Simulation summary

Q: What does HSE06@PBE give for GaInPAs(010) surface in Cm (6.1 Å thick film)?
A: The E_vac − E_VBM is 5.49 eV.

Q: What does AM05 give for Al2InSb3(11-20) surface in P3m1 (6.7 Å thick film)?
A: The E_vac − E_VBM is 4.67 eV.

Q: What does HSE06@PBE give for an isolated sheet of WSSe in P-3m1 (thickness of 3 layers) (remark: doubtful)?
A: The E_vac − E_VBM is 5.44 eV.

Task: estimate the PBE result for a neutral Se vacancy (next to 3 Bi) in a sheet of Bi3SbSe3Te3 (20-atom supercell).
Answer: E_vac − E_VBM 4.94 eV